Relaxed structures from a DFT study of the step Hf(NMe2)4 → Hf(NMe2)3* + NMe2* on bare GaN(10-10)

They can include metastable forms, forms that only their symmetry keeps from distorting, and reference structures, such as a clean host or a free molecule. Many lattices were held, and may come from another functional. Learned potentials proposed many of the starting structures, and made any amorphous part.

A slab (8 C, 48 Ga, 24 H, 1 Hf and 52 N atoms), relaxed in r2SCAN+rVV10 with the first 48 atoms held:
133
Lattice="10.8451 0 0 -4.9375 9.0948 0 0 0 25" pbc="T T F"
N 8.517 0.959 4.75
N 0.464 2.475 4.75
N 3.256 3.991 4.75
N 6.048 5.507 4.75
N -2.005 7.022 4.75
N 0.787 8.538 4.75
Ga 1.319 0.9 4.998
Ga 4.111 2.416 4.998
Ga 6.903 3.932 4.999
Ga -1.15 5.448 4.998
Ga 1.642 6.964 4.998
Ga 4.434 8.479 4.998
Ga 6.825 0.746 5.547
Ga -1.228 2.262 5.547
Ga 1.564 3.777 5.547
Ga 4.356 5.293 5.547
Ga -3.697 6.809 5.547
Ga -0.904 8.325 5.547
N 3.105 0.939 5.631
N 5.898 2.455 5.632
N -2.156 3.97 5.632
N 0.637 5.486 5.631
N 3.429 7.002 5.632
N -4.624 8.518 5.632
Ga -0.011 0.02 7.529
N 7.118 0.207 7.479
Ga 2.781 1.536 7.529
N -0.935 1.723 7.479
Ga 5.574 3.052 7.529
N 1.857 3.238 7.479
Ga -2.48 4.567 7.529
N 4.649 4.754 7.479
Ga 0.313 6.083 7.529
N -3.404 6.27 7.479
Ga 3.105 7.599 7.529
N -0.612 7.786 7.479
N 1.699 0.199 8.399
Ga 8.215 1.515 8.372
N 4.491 1.715 8.399
Ga 0.162 3.03 8.372
N 7.283 3.232 8.4
Ga 2.955 4.546 8.372
N -0.77 4.747 8.399
Ga 5.746 6.062 8.372
N 2.023 6.262 8.399
Ga -2.306 7.578 8.372
N 4.815 7.778 8.399
Ga 0.486 9.093 8.372
Ga 1.372 0.758 10.232
N 8.53 0.975 10.221
Ga 4.197 2.295 10.223
N 3.243 3.991 10.228
N 6.071 5.515 10.245
N 0.791 8.537 10.206
N 0.441 2.47 10.252
Ga 6.981 3.784 10.287
Ga -1.087 5.297 10.269
Ga 1.717 6.83 10.252
N -1.988 7.032 10.252
Ga 4.514 8.352 10.253
Ga 6.81 0.779 11.083
N 3.12 0.931 11.067
Ga 1.505 3.836 11.099
Ga 4.352 5.317 11.084
N 3.43 7.015 11.132
Ga 9.579 2.285 11.205
N 5.843 2.475 11.198
N 8.665 3.997 11.188
N 0.606 5.54 11.163
Ga -3.676 6.845 11.154
Ga -0.859 8.321 11.17
N -4.628 8.55 11.173
Ga 2.784 1.542 12.802
N 7.124 0.192 12.853
N 1.873 3.232 12.947
N 4.669 4.716 12.999
Ga 3.119 7.596 13.013
Ga 10.816 0.019 13.057
N 9.864 1.7 13.096
Ga 5.58 3.004 13.122
Ga 8.395 4.492 13.136
Ga 0.298 6.048 13.11
N -3.343 6.275 13.059
N -0.537 7.836 13.077
Ga 2.863 4.719 13.566
Ga 5.694 6.2 13.616
Ga 5.56 0.097 13.943
N 1.715 0.286 13.851
Ga 8.058 1.525 13.902
Ga 0.137 3.082 13.892
N 7.245 3.213 13.937
N -0.759 4.725 13.942
N 2.026 6.292 13.878
Ga -2.28 7.672 13.861
N 4.821 7.776 13.883
N 4.313 1.675 14.1
N 6.967 0.544 15.504
Hf 2.769 1.145 15.489
H 2.898 7.694 15.585
H -0.277 0.629 15.687
N 0.885 2.418 15.679
N -2.069 7.98 15.848
H 6.143 2.411 16.014
H -4.174 7.742 15.98
H 0.037 7.869 16.033
H 1.724 4.319 16.159
C 2.643 8.522 16.24
C -0.091 1.509 16.311
H -0.802 6.348 16.319
H -3.233 6.292 16.401
C 6.522 1.515 16.501
H -1.053 2.022 16.469
C 0.969 3.619 16.534
H 0.012 4.157 16.523
C -3.264 7.389 16.477
C -0.863 7.433 16.478
H 4.004 3.259 16.598
H 3.554 8.863 16.751
H 1.956 8.151 17.015
H 5.748 1.074 17.143
H 7.364 1.812 17.144
H 0.264 1.177 17.3
N 3.227 1.49 17.475
H -3.331 7.643 17.542
C 3.845 2.802 17.59
H 1.218 3.344 17.564
H -0.841 7.652 17.553
H 4.835 2.754 18.065
H 3.229 3.503 18.172
H -2.398 9.036 18.708
C 3.034 0.911 18.78
H 3.993 0.76 19.305
H 2.416 1.556 19.427

A slab (8 C, 48 Ga, 24 H, 1 Hf and 52 N atoms), relaxed in rev-vdW-DF2 with the first 48 atoms held:
133
Lattice="10.8451 0 0 -4.9375 9.0948 0 0 0 25" pbc="T T F"
N 8.517 0.959 4.75
N 0.464 2.475 4.75
N 3.256 3.991 4.75
N 6.048 5.507 4.75
N -2.005 7.022 4.75
N 0.787 8.538 4.75
Ga 1.319 0.9 4.998
Ga 4.111 2.416 4.998
Ga 6.903 3.932 4.999
Ga -1.15 5.448 4.998
Ga 1.642 6.964 4.998
Ga 4.434 8.479 4.998
Ga 6.825 0.746 5.547
Ga -1.228 2.262 5.547
Ga 1.564 3.777 5.547
Ga 4.356 5.293 5.547
Ga -3.697 6.809 5.547
Ga -0.904 8.325 5.547
N 3.105 0.939 5.631
N 5.898 2.455 5.632
N -2.156 3.97 5.632
N 0.637 5.486 5.631
N 3.429 7.002 5.632
N -4.624 8.518 5.632
Ga -0.011 0.02 7.529
N 7.118 0.207 7.479
Ga 2.781 1.536 7.529
N -0.935 1.723 7.479
Ga 5.574 3.052 7.529
N 1.857 3.238 7.479
Ga -2.48 4.567 7.529
N 4.649 4.754 7.479
Ga 0.313 6.083 7.529
N -3.404 6.27 7.479
Ga 3.105 7.599 7.529
N -0.612 7.786 7.479
N 1.699 0.199 8.399
Ga 8.215 1.515 8.372
N 4.491 1.715 8.399
Ga 0.162 3.03 8.372
N 7.283 3.232 8.4
Ga 2.955 4.546 8.372
N -0.77 4.747 8.399
Ga 5.746 6.062 8.372
N 2.023 6.262 8.399
Ga -2.306 7.578 8.372
N 4.815 7.778 8.399
Ga 0.486 9.093 8.372
Ga 1.373 0.756 10.247
N 8.529 0.975 10.235
Ga 4.198 2.292 10.238
N 3.242 3.99 10.239
N 0.791 8.537 10.219
N 0.441 2.47 10.263
Ga 6.983 3.781 10.301
Ga -1.087 5.295 10.285
N 6.071 5.515 10.256
Ga 1.718 6.826 10.268
N -1.989 7.032 10.264
Ga 4.514 8.35 10.27
Ga 6.811 0.775 11.114
N 3.12 0.93 11.101
Ga 1.508 3.83 11.125
Ga 4.353 5.314 11.108
Ga 9.582 2.28 11.234
N 5.844 2.473 11.226
N 8.665 3.995 11.219
N 0.605 5.538 11.192
Ga -3.677 6.842 11.179
N 3.43 7.016 11.163
Ga -0.858 8.317 11.196
N -4.628 8.551 11.203
N 7.121 0.197 12.898
Ga 2.785 1.532 12.851
N 1.87 3.227 12.985
N 4.67 4.712 13.031
Ga 10.817 0.015 13.099
N 9.868 1.7 13.136
N -3.343 6.271 13.094
Ga 3.117 7.593 13.057
N -0.539 7.834 13.116
Ga 5.583 2.998 13.163
Ga 8.395 4.486 13.18
Ga 0.296 6.043 13.152
Ga 2.865 4.713 13.62
Ga 5.693 6.196 13.671
N 1.711 0.282 13.916
N 2.023 6.291 13.938
Ga -2.28 7.663 13.918
N 4.818 7.778 13.944
Ga 5.559 0.09 14.004
Ga 8.066 1.522 13.964
Ga 0.139 3.081 13.95
N 7.243 3.215 14.004
N -0.764 4.729 14.008
N 4.312 1.678 14.165
N 6.986 0.529 15.581
Hf 2.773 1.144 15.558
H 2.899 7.661 15.657
H -0.285 0.629 15.767
N 0.885 2.425 15.758
N -2.078 7.965 15.922
H 6.179 2.42 16.082
H -4.196 7.743 16.053
H 0.038 7.826 16.095
H 1.735 4.336 16.23
C 2.651 8.498 16.318
C -0.1 1.519 16.391
H -0.829 6.307 16.396
H -1.067 2.041 16.544
H -3.258 6.275 16.477
C 6.548 1.513 16.577
C 0.97 3.636 16.608
H 0.007 4.18 16.588
C -3.281 7.381 16.552
C -0.872 7.402 16.552
H 4.038 3.278 16.681
H 3.571 8.831 16.837
H 1.953 8.131 17.099
H 5.764 1.08 17.225
H 7.401 1.805 17.225
H 0.252 1.191 17.392
N 3.24 1.504 17.553
H 1.214 3.364 17.649
H -3.346 7.637 17.627
H -0.843 7.625 17.634
C 3.864 2.817 17.677
H 4.855 2.764 18.171
H 3.24 3.524 18.26
H -2.412 9.042 18.782
C 3.029 0.922 18.859
H 3.989 0.765 19.398
H 2.404 1.575 19.507

A slab (8 C, 48 Ga, 24 H, 1 Hf and 52 N atoms), relaxed in PBEsol with the first 48 atoms held:
133
Lattice="10.8451 0 0 -4.9375 9.0948 0 0 0 25" pbc="T T F"
N 8.517 0.959 4.75
N 0.464 2.475 4.75
N 3.256 3.991 4.75
N 6.048 5.507 4.75
N -2.005 7.022 4.75
N 0.787 8.538 4.75
Ga 1.319 0.9 4.998
Ga 4.111 2.416 4.998
Ga 6.903 3.932 4.999
Ga -1.15 5.448 4.998
Ga 1.642 6.964 4.998
Ga 4.434 8.479 4.998
Ga 6.825 0.746 5.547
Ga -1.228 2.262 5.547
Ga 1.564 3.777 5.547
Ga 4.356 5.293 5.547
Ga -3.697 6.809 5.547
Ga -0.904 8.325 5.547
N 3.105 0.939 5.631
N 5.898 2.455 5.632
N -2.156 3.97 5.632
N 0.637 5.486 5.631
N 3.429 7.002 5.632
N -4.624 8.518 5.632
Ga -0.011 0.02 7.529
N 7.118 0.207 7.479
Ga 2.781 1.536 7.529
N -0.935 1.723 7.479
Ga 5.574 3.052 7.529
N 1.857 3.238 7.479
Ga -2.48 4.567 7.529
N 4.649 4.754 7.479
Ga 0.313 6.083 7.529
N -3.404 6.27 7.479
Ga 3.105 7.599 7.529
N -0.612 7.786 7.479
N 1.699 0.199 8.399
Ga 8.215 1.515 8.372
N 4.491 1.715 8.399
Ga 0.162 3.03 8.372
N 7.283 3.232 8.4
Ga 2.955 4.546 8.372
N -0.77 4.747 8.399
Ga 5.746 6.062 8.372
N 2.023 6.262 8.399
Ga -2.306 7.578 8.372
N 4.815 7.778 8.399
Ga 0.486 9.093 8.372
Ga 1.372 0.759 10.231
N 8.531 0.975 10.222
Ga 4.197 2.295 10.222
N 3.243 3.99 10.227
N 6.073 5.515 10.244
N 0.791 8.536 10.205
N 0.44 2.47 10.251
Ga 6.982 3.784 10.285
Ga -1.089 5.298 10.27
Ga 1.717 6.829 10.253
N -1.988 7.032 10.252
Ga 4.514 8.353 10.255
Ga 6.81 0.778 11.081
N 3.12 0.93 11.068
Ga 1.504 3.835 11.094
Ga 4.352 5.319 11.078
N 3.431 7.016 11.131
Ga 9.579 2.285 11.207
N 5.844 2.473 11.194
N 8.665 3.996 11.187
N 0.606 5.539 11.161
Ga -3.676 6.847 11.151
Ga -0.859 8.321 11.168
N -4.627 8.552 11.173
Ga 2.782 1.541 12.804
N 7.122 0.191 12.852
N 1.873 3.231 12.942
N 4.672 4.716 12.994
Ga 3.117 7.596 13.014
Ga 10.813 0.021 13.057
N 9.864 1.7 13.098
Ga 5.581 3.005 13.115
Ga 8.397 4.489 13.136
Ga 0.298 6.046 13.11
N -3.34 6.273 13.058
N -0.538 7.834 13.075
Ga 2.865 4.719 13.547
Ga 5.693 6.205 13.597
Ga 5.553 0.103 13.938
N 1.71 0.288 13.856
Ga 8.055 1.527 13.897
Ga 0.141 3.081 13.89
N 7.243 3.213 13.936
N -0.758 4.723 13.943
N 2.027 6.287 13.873
Ga -2.281 7.675 13.857
N 4.82 7.776 13.881
N 4.311 1.68 14.099
N 6.958 0.547 15.501
Hf 2.77 1.144 15.489
H 2.842 7.67 15.565
H -0.272 0.632 15.698
N 0.896 2.422 15.678
N -2.082 7.982 15.844
H 6.199 2.452 15.992
H -4.194 7.744 15.95
H 0.031 7.898 16.047
H 1.771 4.321 16.125
C 2.613 8.517 16.228
C -0.074 1.524 16.321
H -0.803 6.349 16.309
H -3.244 6.294 16.419
C 6.52 1.524 16.49
H -1.042 2.043 16.492
C 1.002 3.627 16.515
H 0.046 4.189 16.501
C -3.278 7.403 16.469
C -0.881 7.443 16.48
H 4.023 3.209 16.61
H 3.544 8.836 16.739
H 1.918 8.158 17.017
H 5.696 1.108 17.105
H 7.358 1.777 17.174
H 0.295 1.194 17.317
N 3.2 1.456 17.489
H -3.361 7.681 17.539
C 3.835 2.753 17.609
H 1.257 3.36 17.557
H -0.873 7.652 17.567
H 4.829 2.692 18.103
H 3.219 3.476 18.185
H -2.459 8.995 18.71
C 2.985 0.876 18.786
H 3.944 0.716 19.33
H 2.361 1.531 19.437
